{"formula": "MnNi₉In₂", "sg": "P4/mmm, #123", "xc": "r2SCAN", "nearest-neighbour bond length d(Mn–Ni) [Å]": 2.49, "nearest-neighbour Ni–Ni distance [Å]": 2.49, "nearest-neighbour bond length d(Ni–In) [Å]": 2.59}
{"formula": "LiLa₃SiS₇", "sg": "P6₃, #173", "xc": "r2SCAN", "nearest-neighbour bond length d(Si–S) [Å]": 2.10, "nearest-neighbour bond length d(Li–S) [Å]": 2.62, "nearest-neighbour bond length d(La–S) [Å]": 2.88}
{"formula": "Zr₂NiIr₂CuAl₂", "sg": "P-4m2, #115", "xc": "r2SCAN", "nearest-neighbour bond length d(Ir–Al) [Å]": 2.71, "nearest-neighbour bond length d(Ni–Al) [Å]": 2.71, "nearest-neighbour bond length d(Zr–Ir) [Å]": 2.71, "nearest-neighbour bond length d(Zr–Ni) [Å]": 2.71, "nearest-neighbour bond length d(Cu–Al) [Å]": 2.72}
{"formula": "C₁₀H₁₂N₂OS₂", "sg": "P-1, #2", "xc": "r²SCAN+rVV10", "nearest-neighbour bond length d(H–N) [Å]": 1.03, "nearest-neighbour bond length d(C–H) [Å]": 1.08, "nearest-neighbour bond length d(C–N) [Å]": 1.29, "nearest-neighbour bond length d(C–O) [Å]": 1.35, "nearest-neighbour C–C distance [Å]": 1.38, "nearest-neighbour bond length d(C–S) [Å]": 1.67}
{"formula": "Ca₂PtIrO₆", "sg": "C2/m, #12", "xc": "r2SCAN", "nearest-neighbour bond length d(Ir–O) [Å]": 1.96, "nearest-neighbour bond length d(Pt–O) [Å]": 2.02, "nearest-neighbour bond length d(Ca–O) [Å]": 2.31}
{"formula": "IrGe", "sg": "P63/mmc", "xc": "r2SCAN", "nearest-neighbour bond length d(Ir–Ge) [Å]": 2.53}
{"formula": "Ta₃WMo₂", "sg": "P4/mmm, #123", "xc": "r2SCAN", "nearest-neighbour bond length d(Ta–Mo) [Å]": 2.78, "nearest-neighbour bond length d(Ta–W) [Å]": 2.79}
{"formula": "FrLiMnS₂", "sg": "I-4m2, #119", "xc": "r²SCAN+rVV10", "nearest-neighbour bond length d(Li–S) [Å]": 2.42, "nearest-neighbour bond length d(Mn–S) [Å]": 2.42, "nearest-neighbour bond length d(Fr–S) [Å]": 3.70}